A Hf atom (bonded to 7 O at 2.05 to 2.37 Å; 2.9 Å from the defect's centre; 3.1 Å into the amorphous HfO2 from the interface) at an O vacancy (charge +1; spin moment 1 μB; 1.7 Å into the amorphous HfO2 from the interface) in a stack of amorphous Al2O3 with an amorphous HfO2 overlayer was studied in PBEsol ΔSCF on HSE06 geometries (remark: atoms' shifts narrowly missed their lab check; one small model of the interface; includes a wider rearrangement of the stack; the carrier is trapped on other atoms nearby; the frozen core made Hf's shifts 21% too large in test molecules), where its Hf 4f chemical shift due to initial-state effects, relative to the same atom in the defect-free system equals 0.06 eV.